DFT results

Q: What does r2SCAN+rVV10//rev-vdW-DF2 give for CHCC(a) → CH(a) + C2(a) on the ruthenium (101̄5) surface (remark: not checked against measurements)?
A: The reaction energy at infinite separation of the adsorbed species is -0.72 eV.

Task: estimate the RPBE//rev-vdW-DF2 result for the dissociation of adsorbed MoCl₅ into adsorbed MoCl₄ and Cl on O-precovered Mo(110) (10.7 O atoms per nm²) (1.12 nm² cell) (remark: this method puts whole depositions too far uphill; the layer rearranges into a higher form than its reference, and a lower one may exist; it may split as it lands; a ligand has nearly left the adsorbed molecule; the layer has a lower arrangement that the search missed).
Answer: reaction energy at infinite separation of the adsorbed species -1.37 eV